Simulation summary

formula, symmetry, case, method, computed energy gap [eV]
ZrAl2Si, Cmcm, -, HSE06, 0.0
RuPtAgAl3, Amm2, cell parameters taken from RuPtCuAl3, BEEF-vdW, 0.0